Calculated properties

amorphous InGaZnO4 of low density (5.24 g/cm³), In atom (bonded to 6 O; 3.98 Å from the defect) at an O vacancy holding two H (charge 0; as two H on metals; the missing O was bonded to 1 In, 1 Ga and 1 Zn; nearest metals Ga at 1.7 Å, Zn at 1.8 Å, In at 2.7 Å, Zn at 2.8 Å and In at 3.5 Å)
functional: DFT-r2SCAN
remark: such values missed their lab check, which had only other elements; a learned potential made the glass
C_Q (e²qQ/h) of ¹¹⁵In: -149 MHz
η_Q: 0.48